Computed values

CaBi2TiO6 (R3)
functional: GW (G0W0@HSE06)
calculated energy gap: 4.3 eV